DFT results

a Si vacancy near the interface of HfO2/SiO2 on Si0.75Ge0.25(001) strained to Si, 4.5 Å into the Si0.75Ge0.25 from interface 4, the lower (001) face of Si0.75Ge0.25 against SiO2, at a site bonded to 1 Ge + 3 Si by TASK (remark: one site in one model; includes a wider rearrangement of the stack; not converged with the cell's size; the same calculation in HSE06 missed its lab check) => thermodynamic charge-state transition energy (0/-1) from the valence band top of Si<sub>0.75</sub>Ge<sub>0.25</sub> 0.22 eV, thermodynamic charge-state transition energy (-1/-2) from the valence band top of Si<sub>0.75</sub>Ge<sub>0.25</sub> 0.71 eV